Calculated properties

compound & space group & case & method & remark & result \\
\hline
B1 MgO with 8 substitutional Sr on the Mg sublattice per 16-formula-unit supercell & - & space group P1, single quasi-random configuration, relaxed stress-free cell, referred to pseudocubic axes a ≤ b ≤ c & DFT-PBEsol & not checked against measurements; includes local shifts around the defects & mean Mg polar displacement ⟨u$_a$⟩ 0.082 Å; mean polar off-centring of magnesium along the b axis 0.037 Å; mean polar off-centring of magnesium along the c axis 0.108 Å; polarization estimated from nominal ionic charges 7.1 μC/cm² \\
Ta solute at the fcc Rh Σ5 (001) twist grain boundary & - & one solute per 0.72 nm² of boundary area & DFT-PBEsol & the same calculation in r2SCAN missed its lab check & solute segregation energy to the lowest-energy site from a substitutional site in bulk Rh (negative if bound) -0.19 eV \\
reaction Ir(CH2CHCHCH2)(Cp)* → Ir(cyclo[CCHCHCHCH])(CH2CHCHCH2)* + H* on Ir(211) & - & - & RPBE//rev-vdW-DF2 & the barrier may be far too high, as the path may not begin at the reactant's lowest pose; DFT didn't follow the whole path & E$_a$ from the adsorbed reactant 0.65 eV; E$_{TS}$ − E(gas-phase reactant) -1.19 eV \\
pristine W(110) & - & C atom (bonded to H and 2 C, and to 2 W of the surface; one of 2 alike) of intact adsorbed aniline, θ = 0.88 nm⁻² & r²SCAN ΔSCF on r²SCAN+rVV10 geometries & not checked against measurements & ΔE$_B$(C 1s) with Φ of the adsorbate-free surface added, referenced to the C site in gaseous PhNH2 bonded to H and 2 C at heavy-atom distances of 1.39 and 1.39 Å -0.57 eV; initial-state part of the C 1s shift (relative to C bonded to H and 2 C in gaseous aniline, 1.39 and 1.39 Å from its heavy neighbours, after adding the adsorbate-free surface's work function) 2.31 eV; final-state (screening) part of the C 1s shift (relative to C bonded to H and 2 C in gaseous aniline, 1.39 and 1.39 Å from its heavy neighbours, after adding the adsorbate-free surface's work function) -2.88 eV \\
a-GaZnO (Ga:Zn = 1:1) & - & O atom (bonded to 1 Ga and 2 Zn; 2.78 Å from the defect) at an O vacancy (charge +2; the missing O was bonded to 1 Ga and 3 Zn; nearest metals Ga at 2.5 Å, Zn at 2.6 Å, Zn at 2.7 Å, Zn at 2.8 Å and Ga at 3.6 Å) & DFT-r2SCAN & not checked against measurements; a learned potential made the glass; includes a lasting rearrangement of the glass; without the cell's charged background, about 0.2 eV higher per unit of positive charge; with the core hole its sign may differ & O 1s binding energy shift in the initial-state approximation, relative to the O mean in the pristine film 0.02 eV; O 1s binding energy shift without final-state effects, relative to the same atom in the absence of the defect 0.66 eV \\
the gas-phase reaction C6H5NH2 + Si(OH)3(Si(OH)3) → SiH(OH)3 + Si(OH)3(NHC6H5) & - & second reactant: a molecular model of an oxygen vacancy, which is an Si-Si bond; surface modeled: silica & ωB97M-V//ωB97X-D3(BJ) & not checked against measurements & ΔH‡(298 K) relative to separated reactants on the singlet surface 96.2 kJ mol⁻¹ \\
InGaZnO₄ & P2/m & Ga-site Tc, Ga and Zn ordered in rows, charge +3, spin 1/2, about Cs symmetry, nucleus: Zn with 4 O at 1.91 to 2.07 Å, 3.34 Å from the atom with the most spin, mean of 2 alike & r²SCAN on HSE06 geometries & the isotropic part lacks core polarization & a$_{iso}$(⁶⁷Zn) 2.20 MHz; ⁶⁷Zn dipolar hyperfine coupling T (A∥ = a$_{iso}$ + 2T) 0.12 MHz \\
a-Ga-Zn-O (Ga:Zn = 5:1) containing an O_i defect & - & at a site where it rests at charge 0 as a peroxide ion, with O bonded to Ga at 1.84 Å, and O bonded to Ga at 1.87 Å, Ga at 1.93 Å & DFT-r2SCAN & a learned potential made the glass; not checked against measurements, and a related check on crystals missed; one site in one model & (0/2−) thermodynamic transition level above the valence band edge 0.74 eV \\
c-HfO$_2$ (110) slab in vacuum (Fm-3m, 7 cation layers) & - & clean surface, symmetry-constrained & one-shot HSE06 on r²SCAN+rVV10 orbitals and geometries & this method missed its lab check; keeps its phase only while its symmetry is held; the k-mesh can miss a band edge & mean bulk-based ionization potential (IP) of the top and bottom surfaces 6.29 eV \\
gaseous isopropoxodimethylindium (InMe2(OiPr)) & - & C atom (bonded to 3 H and C; one of 2 alike), isolated molecule & PBEsol ΔSCF on r²SCAN+rVV10 geometries & its lab check passed, but lacked some of these elements & C 1s CEBE (vs. vacuum, calibrated to one measured line) 289.93 eV; C 1s chemical shift referenced to the carbon atom bonded to 4 H in the free CH$_4$ molecule -0.91 eV \\
interstitial F at the coincidence interface of Al3Sc(111) with Ti(0001) & - & one solute atom per 0.87 nm², matched at 1:4 surface cells, rotated by 0°, Ti strained by -1.6% and -1.6% & DFT-PBEsol & the same calculation in r2SCAN missed its lab check; an idealized interface, with no sites tried inside the Ti; the conductor would break within itself first & Rice-Wang change in work of separation per solute atom, solute on the Al$_3$Sc fracture surface (negative if embrittling) -1.08 eV \\
tetragonal SrPt$_2$Cd$_4$ & P4$_2$/mnm & crystal structure from r2SCAN & r²SCAN + Boltzmann transport with a constant mean free path & not checked against measurements & [ρ(B) − ρ(0)]/ρ(0) (orbital, B ⊥ J, mean of three axes, Bλ = 100 T nm) 4.2 %; [ρ(B) − ρ(0)]/ρ(0) (orbital, B ⊥ J, mean of three axes, Bλ = 1000 T nm) 74 %; three-axis-averaged longitudinal orbital magnetoresistance at Bλ = 100 T·nm 1.5 %; three-axis-averaged longitudinal orbital magnetoresistance at Bλ = 1000 T·nm 23 % \\
Ti-doped polar orthorhombic Hf$_{0.5}$Zr$_{0.5}$O$_2$ (Pca2₁) with Ti on 12.5% of cation sites & - & zero stress, one Hf$_{14}$Zr$_{14}$Ti$_4$O$_{64}$ special quasirandom structure (SQS) & r²SCAN+rVV10 & - & average clamped static dielectric constant 27.7; ε$_{11}$^S (static, a = long axis) 23.0; κ along b (static, fixed strain) 30.0; polar-axis (c) static dielectric constant, strain-clamped 30.2 \\
decomposition of adsorbed Al(CH$_3$CH(CH$_2$)CH$_3$)2(Me-amd) to adsorbed Al(CH$_3$CH(CH$_2$)CH$_3$)2 and adsorbed Me-amd on the Al/Co-terminated (110) surface of CoAl & - & Me-amd: N,N'-dimethylacetamidinate & r²SCAN+rVV10//rev-vdW-DF2 & the same calculation in rev-vdW-DF2 missed its lab check; the slab's lower magnetic state isn't used & E$_{TS}$ − E(gas-phase reactant) -2.29 eV \\
gaseous AlFBr2 & - & name: dibromofluoroaluminium & ωB97M-V//ωB97X-D3(BJ) & - & Al 3s AO contribution to the excess-electron MO (optimized anion) 39 %; Al 3p AO contribution to the excess-electron MO (optimized anion) 26 %; Br 4p AO contribution to the excess-electron MO (optimized anion) 21 %; added-electron orbital character not attributable to occupied free-atom shells (geometry-optimized anion) 10 %; √⟨r²⟩ of the excess-electron orbital at the anion's equilibrium structure 2.1 Å \\
A-type La$_2$O$_3$ & - & interstitial molybdenum ($\mathrm{Mo_{i}}$), chemical potentials referenced to the elemental phases & rev-vdW-DF2 with HSE06 band edges & a lower state may be missing; not checked against measurements & ΔH$_f$ (E$_F$ = E$_{VBM}$ + E$_g$/2) 3.35 eV; most stable charge state with the Fermi level at midgap 2 e \\